Computed values

Calculations on interstitial Co in 2H-tungsten(IV) selenide with r2SCAN+rVV10 with HSE06 band edges (remark: a lower state may be missing; a charge may not be stable) yield a ZPL position for hole capture by a center of charge 0 of 0.79 eV, a reorganisation energy λ for hole capture by a centre of charge 0 of 0.17 eV, an average phonon energy for hole capture in charge state 0 of 29 meV, a lower bound on the Huang–Rhys factor S for hole capture in charge state 0 of 5.8, a classical nonradiative hole-trapping barrier (defect charge 0 before capture) of 0.57 eV and a PL band width W(300 K) for hole capture by the 0 state of 0.23 eV.
Calculations on Sr on Ge's site in zinc-blende GeSi (F-43m) with r2SCAN with HSE06 band edges (remark: not converged with the cell's size) yield a zero-phonon energy for electron capture at a centre of charge 0 of 0.63 eV, a relaxation energy for electron capture in charge state 0 of 0.13 eV, an average vibrational quantum for electron capture by a centre of charge 0 of 26 meV, a Huang–Rhys factor S (lower bound, electron capture, q = 0) of 4.9, a classical electron capture barrier for charge state 0 of 0.51 eV and a spectral width of the emission at T = 300 K (e⁻ capture, initial q = 0) of 0.20 eV.
With r2SCAN+rVV10 with HSE06 band edges, we obtain for interstitial B in cristobalite-like GeSe2 (I-42d) (remark: a lower state may be missing) a ZPL position for hole capture by a center of charge -1 of 1.34 eV, a reorganisation energy λ for hole capture by a centre of charge -1 of 0.38 eV, an average phonon energy for hole capture in charge state -1 of 21 meV, a lower bound on the Huang–Rhys factor S for hole capture in charge state -1 of 17.7, a classical nonradiative hole-trapping barrier (defect charge -1 before capture) of 0.61 eV and a PL band width W(300 K) for hole capture by the -1 state of 0.34 eV.
With r2SCAN with HSE06 band edges, we obtain for Sb replacing Zn in wurtzite zinc monoxide a ZPL position for hole capture by a center of charge +1 of 1.32 eV, a reorganisation energy λ for hole capture by a centre of charge +1 of 0.64 eV, an average phonon energy for hole capture in charge state +1 of 54 meV, a lower bound on the Huang–Rhys factor S for hole capture in charge state +1 of 11.9, a classical nonradiative hole-trapping barrier (defect charge +1 before capture) of 0.18 eV and a PL band width W(300 K) for hole capture by the +1 state of 0.50 eV.
With HSE06, we obtain for F replacing O in ordered Hf₀.₅Zr₀.₅O₂ (P1̄, triclinic) (ordered alloy, Wyckoff 2i, site environment 1 Hf + 2 Zr + 1 O, d_avg = 2.20 Å) (remark: this method missed its lab check on levels) a ZPL position for hole capture by a center of charge 0 of 5.22 eV, a reorganisation energy λ for hole capture by a centre of charge 0 of 0.79 eV, an average phonon energy for hole capture in charge state 0 of 70 meV, a lower bound on the Huang–Rhys factor S for hole capture in charge state 0 of 11.2, a classical nonradiative hole-trapping barrier (defect charge 0 before capture) of 6.23 eV and an emission maximum assuming radiative hole capture by a center of charge 0 of 4.43 eV.
With r2SCAN with HSE06 band edges + a polaron self-interaction correction, we obtain for interstitial F in wurtzite gallium mononitride (remark: a lower state may be missing; a charge may not be stable) a zero-phonon energy for electron capture at a centre of charge 0 of 2.52 eV, a relaxation energy for electron capture in charge state 0 of 1.66 eV, an average vibrational quantum for electron capture by a centre of charge 0 of 37 meV, a Huang–Rhys factor S (lower bound, electron capture, q = 0) of 44.7, a classical electron capture barrier for charge state 0 of 0.11 eV and a spectral width of the emission at T = 300 K (e⁻ capture, initial q = 0) of 0.74 eV.
Calculations on interstitial Ti in beta-gallium sesquioxide (C2/m, monoclinic) with HSE06 (remark: a lower state may be missing; this method missed its lab check on levels) yield a ZPL position for hole capture by a center of charge +3 of 2.87 eV, a reorganisation energy λ for hole capture by a centre of charge +3 of 1.43 eV, an average phonon energy for hole capture in charge state +3 of 71 meV, a classical nonradiative hole-trapping barrier (defect charge +3 before capture) of 0.37 eV, an emission maximum assuming radiative hole capture by a center of charge +3 of 1.44 eV and a PL band width W(300 K) for hole capture by the +3 state of 0.80 eV.
With r2SCAN+rVV10 with HSE06 band edges, we obtain for interstitial W in h-boron nitride (P6₃/mmc, hexagonal) (remark: a lower state may be missing) a zero-phonon energy for electron capture at a centre of charge +1 of 2.80 eV, a relaxation energy for electron capture in charge state +1 of 0.27 eV, an average vibrational quantum for electron capture by a centre of charge +1 of 132 meV, a Huang–Rhys factor S (lower bound, electron capture, q = +1) of 2.0, a classical electron capture barrier for charge state +1 of 6.01 eV and a spectral width of the emission at T = 300 K (e⁻ capture, initial q = +1) of 0.44 eV.
Calculations on Ta replacing Zn in ZnTe (zinc telluride) (F4̄3m, cubic) with DD-RSH-CAM yield a ZPL position for hole capture by a center of charge 0 of 1.82 eV, a reorganisation energy λ for hole capture by a centre of charge 0 of 0.26 eV, an average phonon energy for hole capture in charge state 0 of 16 meV, a lower bound on the Huang–Rhys factor S for hole capture in charge state 0 of 16.3, a classical nonradiative hole-trapping barrier (defect charge 0 before capture) of 2.36 eV and an emission maximum assuming radiative hole capture by a center of charge 0 of 1.56 eV.
With HSE06, we obtain for Si replacing S in 2H-moly disulfide (remark: not converged with the cell's size) a zero-phonon energy for electron capture at a centre of charge 0 of 1.01 eV, a relaxation energy for electron capture in charge state 0 of 0.10 eV, an average vibrational quantum for electron capture by a centre of charge 0 of 42 meV, a Huang–Rhys factor S (lower bound, electron capture, q = 0) of 2.5, a classical electron capture barrier for charge state 0 of 2.03 eV and a vertical emission energy for radiative electron capture by the 0 state of 0.91 eV.
With r2SCAN with HSE06 band edges, we obtain for interstitial Zn in Cu₂O (red copper oxide) (Pn3̄m, cubic) (remark: a lower state may be missing) a ZPL position for hole capture by a center of charge 0 of 1.04 eV, a reorganisation energy λ for hole capture by a centre of charge 0 of 0.08 eV and a PL band width W(300 K) for hole capture by the 0 state of 0.15 eV.
With r2SCAN with HSE06 band edges, we obtain for Ge on Mg's site in MgO (Fm-3m) a ZPL position for hole capture by a center of charge 0 of 3.69 eV, a reorganisation energy λ for hole capture by a centre of charge 0 of 1.36 eV, an average phonon energy for hole capture in charge state 0 of 70 meV, a lower bound on the Huang–Rhys factor S for hole capture in charge state 0 of 19.6, a classical nonradiative hole-trapping barrier (defect charge 0 before capture) of 0.99 eV and a PL band width W(300 K) for hole capture by the 0 state of 0.78 eV.
Calculations on interstitial W in C-type dysprosium sesquioxide with HSE06 (remark: a lower state may be missing; this method missed its lab check on levels) yield a ZPL position for hole capture by a center of charge +2 of 3.15 eV, a reorganisation energy λ for hole capture by a centre of charge +2 of 0.85 eV, an average phonon energy for hole capture in charge state +2 of 58 meV, a lower bound on the Huang–Rhys factor S for hole capture in charge state +2 of 14.7, a classical nonradiative hole-trapping barrier (defect charge +2 before capture) of 1.56 eV and an emission maximum assuming radiative hole capture by a center of charge +2 of 2.30 eV.
With HSE06, we obtain for interstitial Ni in FeSi-type ruthenium monosilicide (P2₁3, cubic) (remark: an unsure finite-size correction; a lower state may be missing; a charge may not be stable; this method missed its lab check on levels) a ZPL position for hole capture by a center of charge -1 of 0.46 eV, a reorganisation energy λ for hole capture by a centre of charge -1 of 0.07 eV, an emission maximum assuming radiative hole capture by a center of charge -1 of 0.39 eV and a PL band width W(300 K) for hole capture by the -1 state of 0.14 eV.
Calculations on Sn on Al's site in alpha-Al2O3 (R-3c) with r2SCAN with HSE06 band edges (remark: this method missed its lab check on levels) yield a ZPL position for hole capture by a center of charge -1 of 5.85 eV, a reorganisation energy λ for hole capture by a centre of charge -1 of 1.40 eV, an average phonon energy for hole capture in charge state -1 of 77 meV, a lower bound on the Huang–Rhys factor S for hole capture in charge state -1 of 18.0, a classical nonradiative hole-trapping barrier (defect charge -1 before capture) of 3.56 eV and a PL band width W(300 K) for hole capture by the -1 state of 0.81 eV.
Calculations on Li on Si's site in Si2ON2 (Cmc21) with DD-RSH-CAM yield a zero-phonon energy for electron capture at a centre of charge -2 of 4.01 eV, a relaxation energy for electron capture in charge state -2 of 1.19 eV, an average vibrational quantum for electron capture by a centre of charge -2 of 105 meV, a Huang–Rhys factor S (lower bound, electron capture, q = -2) of 11.3, a classical electron capture barrier for charge state -2 of 1.68 eV and a vertical emission energy for radiative electron capture by the -2 state of 2.83 eV.